Calculated properties

Si(100)-(2×1), with one H on each dimer atom, band of the bend of SiH bonded to three Si (6 modes per cell) at the reacting site after the step Si-H* + Hf(OMe)4 → Si-Hf(OMe)3* + MeOH, 1.2 nm² cell by DFT (PBEsol) (remark: not checked against measurements; the product may have lower forms) => IR intensity per cell from the dynamic dipole normal to the surface 1.1 km/mol
α-cristobalite SiO2(101) with 4.9 single silanols per nm², band of the O-H stretch of OH bonded to Ru and Si (one mode per cell) at the reacting site before the step O-Ru(C5H5)* + H2O → O-Ru(OH)* + CpH (earlier: RuCp2 binds at O-H and loses Cp as CpH), 1.6 nm² cell by rev-vdW-DF2 (remark: not checked against measurements) => IR intensity per cell from the dynamic dipole normal to the surface 6.5 km/mol
hydroxylated m-HfO2(001) surface at a bridging OH coverage of 7.6 nm⁻², band of the O-H stretch of hydrogen-bonded OH bonded to two Hf (the higher in wavenumber of 2 such; one mode per cell) at the reacting site after the step O-H* + (O)2HfCl2* → (O)3HfCl* + HCl (earlier: HfCl4 binds at O-H and loses Cl as HCl, then the grafted group loses Cl as HCl to another O-H; one surface proton had also moved), cell area 1.1 nm² by rev-vdW-DF2 (remark: not checked against measurements; the product may have lower forms) => IR intensity per cell from the dynamic dipole normal to the surface 3.5 km/mol
Ru(0001) + 1/4 ML O (hcp hollows, 2×2), band of the antisymmetric C-H stretch of CH3 bonded to Ru (2 modes per cell) at the reacting site after the step InMe3 → InMe2* + Me*, cell area 1.0 nm² by rev-vdW-DF2 (remark: not checked against measurements; the product may have lower forms) => IR intensity per cell from the dynamic dipole normal to the surface 0.0 km/mol
β-Si3N4(0001) surface terminated with 6.0 NH2 and 6.0 NH per nm², band of the symmetric Mo-F stretch of F bonded to Mo (mixed with the motion of the slab's own bonds; one mode per cell) at the reacting site after the step N-H* + MoF6 → N-MoF5* + HF, cell area 1.5 nm² by DFT (PBEsol) (remark: not checked against measurements; other bonds also changed, which the equation doesn't show; the product may have lower forms; less sure, as it couples to atoms that were held; rough, from few k-points) => sum of the two in-plane components of the infrared intensity per cell 130 km/mol
hydroxylated alpha-Al2O3 (0001) carrying 15.3 × 10¹⁴ bridging OH/cm², band of the Mo-F stretch of F bonded to Mo (the higher in wavenumber of 2 such; one mode per cell) at the reacting site before the step O-H* + O-MoF5* → (O)2MoF4* + HF (earlier: MoF6 binds at O-H and loses F as HF), cell area 1.4 nm² by DFT (PBEsol) (remark: not checked against measurements) => IR intensity per cell from the dynamic dipole normal to the surface 67 km/mol